With r²SCAN, we obtain for MgPdRh2O6 (space group #65) an unscreened plasma energy of the conduction electrons of 1.75 eV, a lowest unscreened intraband plasma energy over electric-field directions of 1.14 eV, a lowest plasmon energy of 9.52 eV, a solar absorptance at zero transmittance of 71 %, a luminous transmittance of a 10 nm thick film of 61 % and a width of the hyperbolic region of 0.00 eV.
Calculations on Ca5IrAu2 (space group #55) with r²SCAN yield a ρλ along the worst axis of 38.6 ×10⁻¹⁶ Ω m².
Calculations on LiNiUSe3 (space group P21/m) with r²SCAN yield a total magnetic moment per atom of 0.18 μ_B/atom.
With r2SCAN+rVV10 shifted to the HSE06 gap, we obtain for elemental selenium (space group #19) a computed energy difference ΔE (absorption onset minus band gap) of 0.09 eV, a photon energy hν at the 10 per micron onset of direct absorption of 2.51 eV, a 589 nm absorption coefficient due to k-conserving transitions of 0.00 per μm and an ideal solar cell efficiency for a 0.5 μm thick absorber with direct absorption only of 14.7 %.
Calculations on BaCaZn3 (space group #63) with r²SCAN yield an unscreened plasma energy of the conduction electrons of 4.00 eV, a lowest unscreened intraband plasma energy over electric-field directions of 3.36 eV, a lowest plasmon energy of 9.59 eV, a negative of the ratio of the real to the imaginary part of the permittivity at 633 nm of 1.6, a solar absorptance at zero transmittance of 29 % and a luminous transmittance of a 10 nm thick film of 47 %.
Calculations on Mg7Pd2Zn2 (space group #12) with r²SCAN yield a ρλ along the worst axis of 16.6 ×10⁻¹⁶ Ω m².
With r²SCAN, we obtain for MnAlB (space group #12) a total magnetic moment per atom of 0.00 μ_B/atom.
Calculations on LiSbP2O7 (space group #4) with r²SCAN yield a first-neighbor distance r(P–O) of 1.49 angstrom, a first-neighbor distance r(Li–O) of 1.86 angstrom and a first-neighbor distance r(Sb–O) of 2.03 angstrom.
Calculations on CaFeNiAs2 (space group I-4m2) with HSE yield a computed energy band gap of 0.00 eV.
With r2SCAN+U, we obtain for Nb9MoO25 (space group #5) a D(E_F) of 0.16 per eV per atom.
With r²SCAN, we obtain for Au4Sn (space group C2/m) a Re ε_r at 633 nm wavelength of -21 and an imaginary part of the relative permittivity at 633 nm of 19.
With r²SCAN, we obtain for Ca2Au2SbAs (space group #156) a Fermi-level DOS including spin-orbit effects of 0.05 per eV per atom.
Calculations on SrPt2Sn2 (space group #129) with r²SCAN yield a width of the hyperbolic region of 0.00 eV and a mean imaginary part of the interband dielectric function from 800 to 2500 nm of 37.
Calculations on CsTiSe2S (space group P-1) with r2SCAN+rVV10 yield an average Bader charge of Cs of 0.82 e, an average Bader charge of Ti of 1.75 e, an average Bader charge of Se of -0.77 e and an average Bader charge of S of -1.02 e.
Calculations on TaCu3Po4 (space group #215) with r2SCAN+rVV10 shifted to the HSE06 gap yield a refractive index n (λ → ∞) of 3.26, an ion-clamped dielectric constant of 10.6, a real refractive index (589 nm) of 4.20, a photon energy hν at the 1 per micron onset of direct absorption of 1.98 eV, a computed energy difference ΔE (absorption onset minus band gap) of 0.63 eV and a photon energy hν at the 10 per micron onset of direct absorption of 2.29 eV.
Calculations on Ca3PdPt8 (space group #160) with r²SCAN yield a nearest-neighbour Pt–Pt distance of 2.66 angstrom, a first-neighbor distance r(Pd–Pt) of 2.97 angstrom and a first-neighbor distance r(Ca–Pt) of 3.02 angstrom.
With r²SCAN, we obtain for Ca2Pd4Zn5 (space group #69) an unscreened plasma energy of the conduction electrons of 4.19 eV, a lowest unscreened intraband plasma energy over electric-field directions of 3.05 eV, a lowest plasmon energy of 6.90 eV, a negative of the ratio of the real to the imaginary part of the permittivity at 633 nm of 1.0, a solar absorptance at zero transmittance of 34 % and a luminous transmittance of a 10 nm thick film of 39 %.
With r2SCAN+rVV10, we obtain for La6SiP4 (space group #63) a first-neighbor distance r(La–P) of 2.90 angstrom and a first-neighbor distance r(La–Si) of 3.05 angstrom.
With r²SCAN, we obtain for Nb3SnB2 (space group P63/mmc) a computed energy band gap of 0.00 eV.
Calculations on silver fluorophosphate (space group #15) with r²SCAN yield a 4d orbital population per Ag atom (occupied states) of 9.9, a centroid of the occupied Ag 4d PDOS (E_VBM = 0) of -1.72 eV, a 3p orbital population per P atom (occupied states) of 1.1, a centroid of the occupied P 3p PDOS (E_VBM = 0) of -6.31 eV, a 2p orbital population per O atom (occupied states) of 5.0 and a centroid of the occupied O 2p PDOS (E_VBM = 0) of -4.03 eV.
Calculations on Li3Tm3ZrS8 (space group #166) with HSE (remark: 4f levels left out) yield a computed smallest valence-to-conduction band separation at the same k-point of 2.54 eV.
Calculations on K2ZnSnO4 (space group #82) with r²SCAN yield an oxygen electric field gradient (V_zz) of 8.68 ×10²¹ V/m², an O-site field-gradient asymmetry parameter of 0.25, an O quadrupolar coupling constant C_Q (absolute value) of 5.37 MHz and a highest nuclear quadrupole resonance frequency of oxygen of 1.59 MHz.
With r²SCAN, we obtain for Y5Ru19P12 (space group P-62m) a cell volume per atom of 14.8 Å^3/atom.
With r²SCAN, we obtain for TlCePa2O8 (space group I-4m2) a first-neighbor distance r(Pa–O) of 2.30 angstrom, a first-neighbor distance r(Ce–O) of 2.37 angstrom and a first-neighbor distance r(Tl–O) of 2.46 angstrom.